With PET-OMAD-S (machine-learned potential), we obtain for HfZrVN2 (space group R3m) a formation energy per atom of -1.44 eV atom⁻¹.
Calculations on In4Al2N3P3 (space group C222) with r2SCAN yield a formation energy per atom of -0.32 eV atom⁻¹.